DFT results

SevenNet-l3i5 (machine-learned potential) predicts that a neutral oxygen interstitial in In₃Sb (space group Pm3̄m, No. 221) (32-atom supercell, Sb-rich conditions) has a formation energy of -2.18 eV.

PBE gives the neutral tungsten self-interstitial in α-tungsten trioxide (space group P4/nmm, No. 129) (32-atom supercell, O-rich conditions) a formation energy of 12.74 eV.

PBEsol gives a neutral gallium vacancy defect (site 4 of 4) in InGaAs₂ (space group Pm, No. 6) (32-atom cell, μi = μi(pure element)) a formation energy of 3.01 eV.

r2SCAN predicts that a neutral magnesium vacancy defect (site 4 of 4) in Mg₇SeTe₆ (space group R3̄m, No. 166) (42-atom cell, μi = μi(pure element)) (remark: doubtful: it includes the strain energy of another functional's geometry) has a formation energy of 3.17 eV.

PBEsol gives a neutral O vacancy (next to 3 Ga) in AlGaMgO4 (space group R3m) (28-atom cell, from the pure elements) a formation energy of 3.51 eV.

PBEsol predicts that a neutral tantalum vacancy defect in TaNbCo₄ (space group F4̄3m, No. 216) (24-atom cell, μi = μi(pure element)) (remark: doubtful: it includes the strain energy of another functional's geometry) has a formation energy of 3.24 eV.

r2SCAN+SOC gives a neutral molybdenum vacancy defect in WMoN₂ (space group P3m1, No. 156) (36-atom cell, μi = μi(pure element)) (remark: doubtful: it includes the strain energy of another functional's geometry) a formation energy of 1.34 eV.

MACE-MPA-0 (machine-learned potential) predicts that the neutral sulfur self-interstitial in Pb₇S₂Te₅ (space group C2/m, No. 12) (42-atom cell, μi = μi(pure element)) has a formation energy of 0.78 eV.